{"compound": "B2 NiAl", "space_group": "Pm-3m", "system": "dilute Fe solute", "method": "DFT-r2SCAN", "remark": "it replaces Ni; with a chemical potential of -0.83 eV for the replaced atom", "heat of solution from its element [eV]": 0.12}
{"compound": "IrPdB", "space_group": "Fdd2", "system": "dilute Mo solute", "method": "DFT-r2SCAN", "remark": "it replaces Pd; with a chemical potential of -0.4 eV for the replaced atom", "heat of solution from its element [eV]": 0.18}
{"compound": "AlB2-type scandium diboride", "system": "dilute Si solute", "method": "DFT-r2SCAN", "remark": "it replaces B; with a chemical potential of -1.35 eV for the replaced atom", "heat of solution from its element [eV]": -0.23}
{"compound": "CaMg2Au", "space_group": "Cmcm", "system": "dilute Zn solute", "method": "DFT-r2SCAN", "remark": "it replaces Au; with a chemical potential of -1.71 eV for the replaced atom", "heat of solution from its element [eV]": -0.32}
{"compound": "AlB2-type yttrium disilicide", "system": "dilute Ge solute", "method": "DFT-r2SCAN", "remark": "it replaces Si; with a chemical potential of 0.0 eV for the replaced atom", "heat of solution from its element [eV]": 0.16}
{"compound": "tetragonal tin monoxide", "system": "dilute Al solute", "method": "r2SCAN+rVV10", "remark": "it replaces Sn; with a chemical potential of 0.0 eV for the replaced atom", "heat of solution from its element [eV]": -1.41}
{"compound": "Ti7TaC8", "space_group": "Fm-3m", "system": "dilute Zr solute", "method": "DFT-r2SCAN", "remark": "it replaces Ta; with a chemical potential of -1.95 eV for the replaced atom", "heat of solution from its element [eV]": -1.44}
{"compound": "YPd2Ge2", "space_group": "I4/mmm", "system": "dilute P solute", "method": "DFT-r2SCAN", "remark": "it replaces Ge; with a chemical potential of -0.35 eV for the replaced atom", "heat of solution from its element [eV]": -0.89}
{"compound": "Cu3AsSe4", "space_group": "I-42m", "system": "dilute Mg solute", "method": "DFT-r2SCAN", "remark": "it replaces As; with a chemical potential of -0.28 eV for the replaced atom", "heat of solution from its element [eV]": -2.47}
{"compound": "C54-titanium disilicide", "system": "dilute Al solute", "method": "DFT-r2SCAN", "remark": "it replaces Si; with a chemical potential of 0.0 eV for the replaced atom", "heat of solution from its element [eV]": 0.38}
{"compound": "Sr2CuMnO3S", "space_group": "P4/nmm", "system": "dilute P solute", "method": "DFT-r2SCAN", "remark": "it replaces Mn; with a chemical potential of -2.03 eV for the replaced atom", "heat of solution from its element [eV]": -2.12}
{"compound": "L12 scandium trialuminide", "system": "dilute Cu solute", "method": "DFT-r2SCAN", "remark": "it replaces Al; with a chemical potential of -0.33 eV for the replaced atom", "heat of solution from its element [eV]": -0.24}
{"compound": "CsCl-type RuSi", "space_group": "Pm-3m", "system": "dilute As solute", "method": "DFT-r2SCAN", "remark": "it replaces Si; with a chemical potential of -1.3 eV for the replaced atom", "heat of solution from its element [eV]": 0.51}
{"compound": "Zr2Co2In", "space_group": "P4/mbm", "system": "dilute Al solute", "method": "DFT-r2SCAN", "remark": "it replaces Co; with a chemical potential of -0.11 eV for the replaced atom", "heat of solution from its element [eV]": -0.55}
{"compound": "α-Ta5Si3", "space_group": "I4/mcm", "system": "dilute Se solute", "method": "DFT-r2SCAN", "remark": "it replaces Si; with a chemical potential of -1.54 eV for the replaced atom", "heat of solution from its element [eV]": 0.49}
{"compound": "Ti4GeSi3", "space_group": "P21/m", "system": "dilute Pd solute", "method": "DFT-r2SCAN", "remark": "it replaces Ti; with a chemical potential of -1.33 eV for the replaced atom", "heat of solution from its element [eV]": 0.59}